{"compound": "Mg2YCu9", "space_group": "C2/m", "system": "neutral Mg vacancy, 36-atom cell", "method": "DFT-HSE06", "density of states within about 0.4 eV of the Fermi level [states/eV per atom]": 0.324}
{"compound": "Ga₃B₅In₄P₈As₄", "space_group": "C2", "method": "DFT-r2SCAN", "volume [Å³ per atom]": 18.6}
{"compound": "BaMg₂AgSi(100) slab", "space_group": "I4mm", "system": "thickness t = 4.5 Å", "method": "DFT-PBEsol", "work function [eV]": 2.45}
{"compound": "Ba2HfS2Se2", "space_group": "I4/mmm", "system": "(100) surface, 9.8 Å film", "method": "DFT-r2SCAN", "calculated smallest direct gap [eV]": 1.800}